[r²SCAN+rVV10 with HSE06 band edges] hexagonal BN(0001)/AlInAs₂(100) [zincblende (110)] interface: valence band discontinuity ΔE_v (positive if higher in BN) = -1.33 eV, conduction band discontinuity ΔE_c (positive if higher in BN) = 2.78 eV
[r²SCAN+rVV10 with HSE06 band edges] MgSc₂S₄(100)/Si(100) interface, fit 2: valence band discontinuity ΔE_v (positive if higher in MgSc₂S₄) = -1.33 eV, conduction band discontinuity ΔE_c (positive if higher in MgSc₂S₄) = 0.158 eV